Computed values

* La2Ni2Au in Cmmm: r²SCAN largest Au–ligand distance in the first coordination shell 2.764 Å
* Ni₃Au₄ in I4/mmm, tetragonal, uniaxially strained by +2.4% along [100]: PBEsol (remark: doubtful) largest Au–ligand distance in the first coordination shell 2.915 Å
* AuPd₃ in Cmmm, orthorhombic, under 4.5 GPa: r²SCAN largest Au–ligand distance in the first coordination shell 2.782 Å, (V − V0)/V0 -2.366 %
* Au₂In₂Sb in P3̄m1, trigonal, (0001) plane strained biaxially by +2%, remaining dimensions unchanged: r²SCAN (remark: doubtful) largest Au–ligand distance in the first coordination shell 3.035 Å